First-principles data

Task: estimate the r2SCAN meta-GGA result for SiO2 (P41212) (α-cristobalite, uniaxial tension along [110], other stresses relaxed) (remark: this method missed its lab check; the structure may change to another form before the highest stress; in r2SCAN an instability sets in before the peak).
Answer: ideal strength to Young's modulus ratio 1.128